Calculated properties

YSeO₃F(001) surface [P2₁/c], t_film = 10.6 Å | r2SCAN | electron affinity: 3.12 eV
CoCu8 [Immm] | r2SCAN | net moment: 0.20 μB per atom